Simulation summary

| Formula | Case | Theory | Remark | Solution energy (taking up bixbyite Sm2O3 and giving off monoclinic HfO2) [eV per Sm] |
|---|---|---|---|---|
| a free-standing (001) film of 6 cation layers cut from polar orthorhombic (Pca21) HfO2 | polar axis c, 1×2 cell, with 2 × (OH⁻ added on the positive face and H⁺ added on the negative face), doped with 2 Sm for Hf and 1 O vacancy per 52 Å² cell, dopants in the outermost cation layer at the polarization's positive face | one-shot HSE06 on r²SCAN+rVV10 orbitals and geometries | not checked against measurements; includes a lasting rearrangement of the host | -0.462 |